DFT results

| formula | space group | method | vL (polycrystal) [km/s] | aggregate shear-wave velocity VS [km/s] | θD^el [K] |
|---|---|---|---|---|---|
| ordered Sc3Al0.5Ga0.5O | Fmmm, orthorhombic | PBEsol | 6.331 | 3.413 | 445.3 |